crystal, symmetry, system, theory, result
Ga4 Ir1 Pt1 Sr2, Amm2, -, HSE, calculated band gap 0.00 eV
Ruddlesden-Popper Ba2SnO4, I4/mmm, +4.5% shear strain between [110] and [001], r²SCAN, energy relative to the unstrained cell 4.594 meV/atom; shear stress 1.989 GPa
Au9Zn2, C2/m, -, vdW-DF-cx, density of states within about 0.4 eV of the Fermi level 0.273 states/eV per atom
As1 Lu8 P1 S4, Amm2, -, r²SCAN, volume 21.2 Å³ per atom